Task: estimate the r²SCAN result for an O-site vacancy in theta-Al2O3 (O site with 3 Al ligands, mean bond length 1.83 Å, net spin moment 0 μB when the charge is +2 and 1 μB when it is +1) (remark: one charge is never the lowest (negative U); one vibration describes it poorly; such barriers missed their lab check, and real ones can be far lower).
Answer: electron capture barrier from Marcus theory (initial charge state +2) 0.04 eV, classical barrier for hole capture at charge state +1 (configuration-coordinate diagram) 0.02 eV and Marcus barrier height for hole trapping at the defect with charge +1 0.01 eV

Q: What does HISS give for a Tc atom occupying a Ti lattice site in antiferrodistortive SrTiO3 (spin state with total moment 1 μB for defect charge +2 and 2 μB for defect charge +1) (remark: depends on the cell's size; may include a distortion of the host itself; such barriers missed their lab check, and real ones can be far lower)?
A: The electron capture barrier from Marcus theory (initial charge state +2) is 0.53 eV and the Marcus barrier height for hole trapping at the defect with charge +1 is 0.07 eV.

Q: What does HISS give for Mg on Ga's site next to a vacancy of Ga in beta-Ga2O3 (space group C2/m) (on the Ga site with 4 O neighbours at a mean 1.84 Å and the Ga site with 6 O neighbours at a mean 2.00 Å, net spin 1 μB at charge +1 and 2 μB at charge 0, in a metastable form at charge +1 and 0) (remark: the same atoms are lower as another defect; may be a broken-symmetry spin state; one charge is never the lowest (negative U); the pair isn't bound at some charges; the carrier's state changes on the way, so the curve is extrapolated; such barriers missed their lab check, and real ones can be far lower)?
A: The electron capture barrier from Marcus theory (initial charge state +1) is 0.93 eV.

Task: estimate the DD-r2SCAN result for a Mg atom occupying a Si lattice site paired with a B atom occupying a C lattice site in 4H-SiC (on the quasi-cubic site of C and the quasi-cubic site of Si, net spin 1 μB at charge +2 and 2 μB at charge +1) (remark: it has rearranged away from the named sites; one charge is never the lowest (negative U); the same atoms are lower as another defect; such barriers missed their lab check, and real ones can be far lower).
Answer: electron capture barrier from Marcus theory (initial charge state +2) 1.10 eV and Marcus barrier height for hole trapping at the defect with charge +1 0.70 eV

Task: estimate the HSE result for a Bi atom occupying a La lattice site in hexagonal La2O3 (total magnetic moment 0 μB for q = 0 and 1 μB for q = -1, metastable configuration at q = 0) (remark: one charge is never the lowest (negative U); the host also self-traps holes; from an extrapolated curve; such barriers missed their lab check, and real ones can be far lower).
Answer: Marcus barrier height for hole trapping at the defect with charge -1 1.07 eV

Q: What does r²SCAN give for an Al atom occupying a Sn lattice site in tetragonal rutile SnO2 (spin state with total moment 1 μB for defect charge 0 and 0 μB for defect charge -1) (remark: from an extrapolated curve; such barriers missed their lab check, and real ones can be far lower)?
A: The electron capture barrier from Marcus theory (initial charge state 0) is 1.01 eV, the classical barrier for hole capture at charge state -1 (configuration-coordinate diagram) is 0.02 eV and the Marcus barrier height for hole trapping at the defect with charge -1 is 0.02 eV.

Task: estimate the HISS result for C on Si's site next to interstitial F in alpha-quartz SiO2 (space group P3221) (net spin 1 μB at charge -2 and 0 μB at charge -3) (remark: it has rearranged away from the named sites; a lower electronic state was found; the pair isn't bound at some charges; an unsure charge correction; the carrier changes its orbital on the way; one vibration describes it poorly; such barriers missed their lab check, and real ones can be far lower).
Answer: electron capture barrier from Marcus theory (initial charge state -2) 0.54 eV and Marcus barrier height for hole trapping at the defect with charge -3 1.34 eV

Task: estimate the HISS result for Ta on Zr's site in monoclinic ZrO2 (space group P21/c) (net spin 0 μB at charge +1 and 1 μB at charge 0) (remark: such barriers missed their lab check, and real ones can be far lower).
Answer: electron capture barrier from Marcus theory (initial charge state +1) 0.00 eV

Q: What does r²SCAN give for a vacancy of O in cubic Sc2O3 (space group Ia-3) (net spin 0 μB at charge 0 and 1 μB at charge -1) (remark: one charge would lose its carrier to a band; from an extrapolated curve; such barriers missed their lab check, and real ones can be far lower)?
A: The electron capture barrier from Marcus theory (initial charge state 0) is 0.21 eV.

Task: estimate the HSE result for an O-site vacancy paired with a Ca atom occupying a Hf lattice site in baddeleyite-type HfO2 (O site with Hf coordination number 3 and average bond distance 2.08 Å, supercell moment 0 μB for charge +2, 1 μB for charge +1, metastable atomic arrangement for charge +1) (remark: one charge is never the lowest (negative U); such barriers missed their lab check, and real ones can be far lower).
Answer: electron capture barrier from Marcus theory (initial charge state +2) 0.09 eV

Q: What does HSE give for Cr on In's site in zinc-blende InP (space group F-43m) (net spin 3 μB at charge 0 and 4 μB at charge -1) (remark: such barriers missed their lab check, and real ones can be far lower)?
A: The electron capture barrier from Marcus theory (initial charge state 0) is 0.18 eV and the Marcus barrier height for hole trapping at the defect with charge -1 is 0.45 eV.

Task: estimate the r²SCAN result for a Co atom occupying a Mg lattice site in rock salt MgO (total magnetic moment 0 μB for q = +1 and 1 μB for q = 0, metastable configuration at q = 0) (remark: the spin is unsure; a lower electronic state was found; a real capture probably passes through an excited state; such barriers missed their lab check, and real ones can be far lower).
Answer: electron capture barrier from Marcus theory (initial charge state +1) 0.75 eV, classical barrier for hole capture at charge state 0 (configuration-coordinate diagram) 0.12 eV and Marcus barrier height for hole trapping at the defect with charge 0 0.08 eV

Q: What does r²SCAN give for Cd on Ga's site next to a vacancy of Ga in wurtzite GaN (space group P63mc) (net spin 2 μB at charge -2 and 1 μB at charge -3) (remark: the pair isn't bound at some charges; such barriers missed their lab check, and real ones can be far lower)?
A: The electron capture barrier from Marcus theory (initial charge state -2) is 0.06 eV and the Marcus barrier height for hole trapping at the defect with charge -3 is 0.98 eV.

Task: estimate the DD-r2SCAN result for a Fe atom occupying a Ti lattice site in rutile TiO2 (spin state with total moment 5 μB for defect charge -1 and 4 μB for defect charge -2) (remark: depends on the cell's size; the host also self-traps holes; from an extrapolated curve; such barriers missed their lab check, and real ones can be far lower).
Answer: Marcus barrier height for hole trapping at the defect with charge -2 1.23 eV

Q: What does HISS give for an Al-site vacancy paired with a Mg atom occupying an Al lattice site in wurtzite AlN (space group No. 186) (spin state with total moment 2 μB for defect charge -2 and 1 μB for defect charge -3) (remark: the pair isn't bound at some charges; such barriers missed their lab check, and real ones can be far lower)?
A: The electron capture barrier from Marcus theory (initial charge state -2) is 1.50 eV and the Marcus barrier height for hole trapping at the defect with charge -3 is 1.75 eV.

Q: What does r²SCAN give for H at an interstitial site paired with an As substitutional in cubic diamond (C) (total magnetic moment 1 μB for q = +1 and 0 μB for q = 0, metastable configuration at q = +1) (remark: the pair isn't bound at some charges; such barriers missed their lab check, and real ones can be far lower)?
A: The Marcus barrier height for hole trapping at the defect with charge 0 is 0.67 eV.

Q: What does HISS give for O at an interstitial site paired with a Te substitutional in diamond cubic Si (spin state with total moment 1 μB for defect charge +1 and 0 μB for defect charge 0) (remark: depends on the cell's size; such barriers missed their lab check, and real ones can be far lower)?
A: The electron capture barrier from Marcus theory (initial charge state +1) is 0.12 eV.

Task: estimate the DD-r2SCAN result for an As-site vacancy paired with a Si atom occupying an As lattice site in zinc blende GaAs (space group No. 216) (spin state with total moment 0 μB for defect charge 0 and 1 μB for defect charge -1) (remark: one charge is never the lowest (negative U); other motions may carry the capture; such barriers missed their lab check, and real ones can be far lower).
Answer: Marcus barrier height for hole trapping at the defect with charge -1 0.22 eV

Task: estimate the r²SCAN result for an In-site vacancy paired with a Zn atom occupying an In lattice site in c-In2O3 (In sites with 6 O ligands, mean bond length 2.18 Å, and 6 O ligands, mean bond length 2.19 Å, net spin moment 4 μB when the charge is +2 and 3 μB when it is +1) (remark: the same atoms are lower as another defect; the spin is unsure; one charge would lose its carrier to a band; the host also self-traps holes; from an extrapolated curve; such barriers missed their lab check, and real ones can be far lower).
Answer: Marcus barrier height for hole trapping at the defect with charge +1 0.18 eV

Q: What does DD-r2SCAN give for a Sn substitutional paired with a N substitutional in diamond-cubic Ge (space group No. 227) (spin state with total moment 0 μB for defect charge +1 and 1 μB for defect charge 0) (remark: depends on the cell's size; such barriers missed their lab check, and real ones can be far lower)?
A: The electron capture barrier from Marcus theory (initial charge state +1) is 1.38 eV, the classical barrier for hole capture at charge state 0 (configuration-coordinate diagram) is 0.35 eV and the Marcus barrier height for hole trapping at the defect with charge 0 is 0.43 eV.

Q: What does r²SCAN give for Cu on Zn's site in ZnTe (space group F-43m) (net spin 1 μB at charge 0 and 0 μB at charge -1) (remark: depends on the cell's size; such barriers missed their lab check, and real ones can be far lower)?
A: The Marcus barrier height for hole trapping at the defect with charge -1 is 0.07 eV.